isotropic Eliashberg theory in r²SCAN gives Mg2Ti6Zn (I4/mmm) (spin-orbit: if heavy) a r2SCAN-based isotropic Migdal–Eliashberg critical temperature corrected for spin-orbit interaction where applicable of 3.4 K.
isotropic Eliashberg theory in r²SCAN predicts that Sc4ZrP5 (P6_3/mmc) (spin-orbit: if heavy) has a r2SCAN-based isotropic Migdal–Eliashberg critical temperature corrected for spin-orbit interaction where applicable of 8.0 K.